Compound	Case	Functional	Remark	Result
amorphous WO3 with 4.1 OH per nm² (a model of tungsten's native oxide), carrying the product of O-H* + Ru(cymene)(chd) → O-Ru(chd)(cymene·H)*	H2 adsorbed, cell footprint 1.46 nm²	transition-state theory on rev-vdW-DF2//r²SCAN+rVV10	not checked against measurements; one patch of a glass that a learned potential made	log10[k_des,mol (s⁻¹)] at 150 °C 12.2; log10[k_des,mol (s⁻¹)] at 250 °C 12.2; log10[k_des,mol (s⁻¹)] at 350 °C 12.2; log10[k_des,mol (s⁻¹)] at 450 °C 12.1
clean (100) surface of TiN	(ethylcyclopentadienyl)(pyrrolyl)ruthenium adsorbed on a full inhibitor layer of aniline (bound by aniline → C6H6N* + ½ H2; 4.5 per nm²), less one molecule per cell,, cell footprint 1.78 nm²	transition-state theory on rev-vdW-DF2//r²SCAN+rVV10	not checked against measurements; with estimated vibrations	log10[k_des,mol (s⁻¹)] at 150 °C 12.9
clean (110) facet of W	dimethylbis(methylcyclopentadienyl)hafnium adsorbed on a full inhibitor layer of acetic acid (bound by AcOH → C2H3O2* + ½ H2; 7.4 per nm²), less one molecule per cell,, cell footprint 1.48 nm²	transition-state theory on optB88-vdW//r²SCAN+rVV10	not checked against measurements; its electronic state is in doubt; with estimated vibrations	log10[k_des,mol (s⁻¹)] at 150 °C 12.4
a-SiO2 (4.1 OH/nm²)	bis(ethylcyclopentadienyl)ruthenium adsorbed on a full inhibitor layer of octylphosphonic acid (bound by OctPO3H2 + OH* → PC8H18O3* + H2O; 4.1 per nm²), cell footprint 1.45 nm²	transition-state theory on optB88-vdW//r²SCAN+rVV10	not checked against measurements; one patch of a glass that a learned potential made; the slab has a lower form; with estimated vibrations	log10[k_des,mol (s⁻¹)] at 150 °C 9.6; log10[k_des,mol (s⁻¹)] at 250 °C 11.3; log10[k_des,mol (s⁻¹)] at 350 °C 12.4
Ge(100)-2×1:H, with a single H on every dimer atom	aniline adsorbed, cell footprint 1.28 nm²	transition-state theory on HSE06-D3(BJ)//r²SCAN+rVV10	not checked against measurements	log10[k_des,mol (s⁻¹)] at 150 °C 11.4; log10[k_des,mol (s⁻¹)] at 250 °C 12.3; log10[k_des,mol (s⁻¹)] at 350 °C 12.9
Cu2O(100) with 5.6 bridging OH per nm² (a model of copper's native oxide), carrying the product of O-H* + Mo(NtBu)2(NMe2)2 → O-Mo(NtBu)2(NMe2)* + HNMe2	H2 adsorbed, 1.43 nm² cell	transition-state theory on optB88-vdW//r²SCAN+rVV10	not checked against measurements	log10[k_des,mol (s⁻¹)] at 150 °C 12.8; log10[k_des,mol (s⁻¹)] at 250 °C 12.9; log10[k_des,mol (s⁻¹)] at 350 °C 12.9; log10[k_des,mol (s⁻¹)] at 450 °C 12.9
4H-SiC(0001), with one H on each top Si atom	tetrakis(ethylmethylamido)hafnium adsorbed, 1.56 nm² cell	transition-state theory on rev-vdW-DF2//r²SCAN+rVV10	not checked against measurements; on the hexagonally stacked one of this polytype's two terraces	log10[k_des,mol (s⁻¹)] at 150 °C 12.7
bare Co(0001)	tricarbonyl(trimethylenemethane)ruthenium adsorbed on a full inhibitor layer of butylphosphonic acid (bound by BuPO3H2 → PC4H10O3* + ½ H2; 5.4 per nm²), less one molecule per cell,, 1.47 nm² cell	transition-state theory on optB88-vdW//r²SCAN+rVV10	not checked against measurements; with estimated vibrations	log10[k_des,mol (s⁻¹)] at 150 °C 8.6; log10[k_des,mol (s⁻¹)] at 250 °C 10.3; log10[k_des,mol (s⁻¹)] at 350 °C 11.5